formula; space group; method; electron effective mass [electron masses]
Zn₂CdHgS₄; P4̄2m; GGA-PBEsol; 0.12